First-principles data

## monoclinic ZrO2, Ga_Zr–C_O pair, charge state +2, 3-fold coordinated O site, C1 symmetry
HSE06 at r²SCAN's lattice results
average distance between the defect C atom and 2 neighboring O atoms: 1.331 Å